First-principles data

When a Bi-for-Te substitution (site 4 of 4) in Zn2SeTe (space group P3m1, No. 156) (1 in 12) is calculated with r2SCAN meta-GGA (remark: doubtful: the moment doesn't fit the electron count, so bands are partly filled on this k-mesh), the net spin moment of the cell is 0.556 μB and the largest spin moment on one atom is 0.108 μB.

We ran DFT (PBEsol) on a Re-for-Nb substitution in Ba3SrNb2O9 (space group P-3m1, No. 164) (25% Re) and found that its net spin moment of the cell is 2 μB.

We ran DFT-LDA on a neutral vacancy on the N sublattice (site 4 of 4) in InAl2N3 (space group R3, No. 146) (24-atom cell) (remark: doubtful) and found that its net spin moment of the cell is 0.000 μB and its largest spin moment on one atom is 0.000 μB.

When a N-for-S substitution in CaPd3S4 (space group Pm-3n, No. 223) (1 in 16) is calculated with DFT-LDA (remark: doubtful: the moment doesn't fit the electron count, so bands are partly filled on this k-mesh), the net spin moment of the cell is 0.854 μB and the largest spin moment on one atom is 0.509 μB.

We ran DFT (PBEsol) on Sb substituting for Mg in MgAl2O4 (space group Cmcm) (1 in 10) and found that its net spin moment of the cell is 1 μB and its largest spin moment on one atom is 0.196 μB.

When a N-for-S substitution (5-fold site) in Mn2SnS4 (space group Cmmm, No. 65) (1 in 16) is calculated with r2SCAN meta-GGA (remark: doubtful), the net spin moment of the cell is 0.068 μB and the largest spin moment on one atom is 4.386 μB.

When a neutral vacancy on the K sublattice in K2NaCoN6O12 (space group Fm-3, No. 202) (44-atom cell) is calculated with LDA+U, the net spin moment of the cell is 0.997 μB and the largest spin moment on one atom is 0.039 μB.

We ran DFT (PBEsol) on a neutral vacancy on the La sublattice in LaScO3 (space group P21/m, No. 11) (30-atom cell) and found that its net spin moment of the cell is 3 μB and its largest spin moment on one atom is 0.477 μB.

When a neutral S self-interstitial in Mn2Cr3AlS8 (space group R-3m, No. 166) (28-atom cell) is calculated with rev-vdW-DF2+U, the net spin moment of the cell is 1.999 μB and the largest spin moment on one atom is 4.494 μB.

We ran DFT-LDA on a S-for-N substitution in C3N (space group Cmmm, No. 65) (6.25% S) (remark: doubtful: the moment doesn't fit the electron count, so bands are partly filled on this k-mesh) and found that its net spin moment of the cell is 0.873 μB and its largest spin moment on one atom is 0.489 μB.

We ran r2SCAN meta-GGA on a Re-for-Os substitution in Y4OsBr4 (space group C2/c, No. 15) (1 in 4) (remark: doubtful) and found that its net spin moment of the cell is 0.334 μB and its largest spin moment on one atom is 0.019 μB.

We ran r2SCAN+rVV10 on a neutral vacancy on the Mn sublattice in Ba2MnS3 (space group Pnma, No. 62) (48-atom cell) (remark: not the ground state) and found that its net spin moment of the cell is 33 μB and its largest spin moment on one atom is 4.267 μB.

We ran DFT (PBEsol) on a neutral vacancy on the Mn sublattice in Sr2MnSi2O7 melilite (48-atom cell) and found that its net spin moment of the cell is 13 μB and its largest spin moment on one atom is 3.923 μB.

We ran DFT (PBEsol) on Nb substituting for Li in ferroelectric LiTaO3 (space group R3c) (1 in 8) and found that its net spin moment of the cell is 2 μB and its largest spin moment on one atom is 0.734 μB.

We ran DFT (PBEsol) on a neutral Pb self-interstitial in PbPoMnO6 (space group P312, No. 149) (27-atom cell) (remark: doubtful: the cell isn't fully relaxed) and found that its net spin moment of the cell is 6.999 μB and its largest spin moment on one atom is 2.399 μB.

When a neutral vacancy on the Ca sublattice in Ca2NH (space group R-3m, No. 166) (28-atom cell) is calculated with r2SCAN+D3(BJ)-ATM, the net spin moment of the cell is 2 μB and the largest spin moment on one atom is 0.560 μB.

We ran PBEsol+SOC on a Ru-for-Ta substitution in trirutile ZnTa2O6 (1 in 8) and found that its net spin moment of the cell is 2.992 μB, its largest spin moment on one atom is 1.852 μB and its largest orbital moment on one atom, in size is 0.030 μB.

We ran PBEsol+U on a neutral vacancy on the Cs sublattice in CsMnBr3 (space group P63/mmc, No. 194) (30-atom cell) (remark: not the ground state) and found that its net spin moment of the cell is 29 μB and its largest spin moment on one atom is 4.540 μB.

We ran r2SCAN meta-GGA on a neutral C self-interstitial in SnSi6C7 (space group R3, No. 146) (28-atom cell) and found that its net spin moment of the cell is 2 μB and its largest spin moment on one atom is 0.314 μB.

We ran r2SCAN+rVV10 on a Zn-for-Cu substitution in YCuF6 (space group R-3, No. 148) (1 in 4) and found that its net spin moment of the cell is 7 μB and its largest spin moment on one atom is 1.268 μB.

We ran PBEsol+U on a neutral O vacancy (site 4 of 4) in K2Cr2O7 (space group C2/c) (44-atom cell) and found that its net spin moment of the cell is 2 μB and its largest spin moment on one atom is 2.159 μB.

We ran HSE06 hybrid DFT on an Os-for-Fe substitution (13-fold site) in ε-Fe5Al8 (1 in 10) (remark: doubtful) and found that its net spin moment of the cell is 20.21 μB.

We ran DFT (PBEsol) on a P-for-N substitution (next to 1 C) in MnC4N6 (space group P42/mnm, No. 136) (1 in 24) (remark: not the ground state) and found that its net spin moment of the cell is 20 μB and its largest spin moment on one atom is 4.195 μB.

When a neutral K self-interstitial in KCuSe (space group P63/mmc, No. 194) (24-atom cell) is calculated with DD-RSH-CAM (remark: doubtful), the net spin moment of the cell is 0.000 μB and the largest spin moment on one atom is 0.000 μB.

We ran DFT-LDA on a neutral vacancy on the Y sublattice in Na2YScSe4 (space group P2/m, No. 10) (32-atom cell) (remark: doubtful: the moment doesn't fit the electron count, so bands are partly filled on this k-mesh) and found that its net spin moment of the cell is 1.97 μB and its largest spin moment on one atom is 0.350 μB.

When a neutral Cu self-interstitial in CuZnCr4S8 (space group I-4m2, No. 119) (28-atom cell) is calculated with HISS, the net spin moment of the cell is 23.03 μB and the largest spin moment on one atom is 2.976 μB.

We ran mTASK on a Br-for-Se substitution (site 1 of 4) in In7GaSe4S4 (space group P1, No. 1) (1 in 8) (remark: doubtful) and found that its net spin moment of the cell is 1 μB.

When an Au-for-Cd substitution (site 1 of 3) in Cd3Zn5Se4Te4 (space group Cm, No. 8) (1 in 9) is calculated with r2SCAN meta-GGA (remark: doubtful: the moment doesn't fit the electron count, so bands are partly filled on this k-mesh), the net spin moment of the cell is 0.540 μB and the largest spin moment on one atom is 0.073 μB.

We ran HSE12s on a P-for-S substitution in NpOS (space group P4/nmm, No. 129) (1 in 8) and found that its net spin moment of the cell is 23 μB and its largest spin moment on one atom is 2.780 μB.

We ran r2SCAN+rVV10 on a P-for-Se substitution in Ag3NO3Se (space group R3c, No. 161) (1 in 4) and found that its net spin moment of the cell is 1 μB and its largest spin moment on one atom is 0.228 μB.

We ran r2SCAN meta-GGA on neutral vanadium on the Pt site (site 1 of 4) in VFe2Pt9 (space group P4/mmm, No. 123) (48-atom cell) (remark: doubtful) and found that its net spin moment of the cell is 45.81 μB.

When a K-for-Rb substitution in Rb2MnSe2 (space group Ibam, No. 72) (1 in 12) is calculated with r2SCAN+rVV10 (remark: not the ground state), the net spin moment of the cell is 30 μB and the largest spin moment on one atom is 4.461 μB.